Calculated properties

crystal; symmetry; functional; remark; enthalpy of formation [eV/atom]
MgGe2S2Se; I4/mmm; PBEsol; -; -0.60
MgPb2S4Sn; P2/m, No. 10; SCAN; -; -0.78
AsAuRb2; Cmcm, No. 63; HSE06; -; -0.53
Sc4InN5; Immm; HSE06; -; -1.60
ordered In0.8Al0.2Sb; I-4, No. 82; PET-OMat-S (machine-learned potential); -; -0.12
Rh3W; P63/mmc, No. 194; AM05+SOC; doubtful: it includes the strain energy of another functional's geometry; -0.28
Na2AcYS4; P2/m; PET-OMat-S (machine-learned potential); -; -1.83
Cu2Sc3Zn3; P-62m, No. 189; PET-OMAD-S (machine-learned potential); -; -0.29
InPdSb; Fmmm, No. 69; HSE06; doubtful: it includes the strain energy of another functional's geometry; -0.40
Ti3MgC; Pm-3m; LDA; -; -0.36
Al3RuTi2; P3m1, No. 156; AM05; -; -0.18
Ca2LaRhSr; P4/mmm, No. 123; LDA; -; -0.26